Simulation summary

crystal; symmetry; system; lab value; method; θD from elastic constants [K]
orthorhombic AlCu3Ti; Cmcm, no. 63; -; -; DFT-PBEsol; 421.7
orthorhombic B4NP2As; Pmm2, no. 25; -; -; GFN1-xTB (tight binding); 886.9
tetragonal Sc2MgSiN4; I-42m, no. 121; keeping the MgGa2SiN4 lattice; -; DFT-r2SCAN; 411.4
2H-carborundum; -; -; SiC (3C, F-43m): Debye temperature 1200 K (quoted as acoustic-phonon Debye temperature, approximate); DFT-r2SCAN; 1191
monoclinic TaV2C2; C2/c, no. 15; -; -; DFT-r2SCAN; 561.3
orthorhombic InPd4Au; Cmmm, no. 65; -; -; DFT-r2SCAN; 246.0
BaSiOSe2; P212121; on the lattice of SrSiOSe2; -; DFT-r2SCAN; 248.5
B4N2PAs; Cm; -; -; MACE-MPA-0 (machine-learned potential); 773.7